Formula, System, Theory, Remark, A_iso(²⁵Mg) [MHz], b(²⁵Mg) = (A∥ − a)/2 [MHz]
MgO, "interstitial H atom neighboring an interstitial H atom, charge -1, spin 1/2, about D2h symmetry, nucleus: Mg with 6 O at 2.05 to 2.12 Å, 3.88 Å from the atom with the most spin, mean of 4 alike", r²SCAN on HSE06 geometries, this charge is never the stable one; the isotropic part lacks core polarization, -0.54, -0.10